1. K2SnSiH6 in Pm: r²SCAN+rVV10 formation energy -0.16 eV per atom
2. arsenopyrite-type RuSbTe in P21/c: r²SCAN+rVV10 volume 22.1 Å³ per atom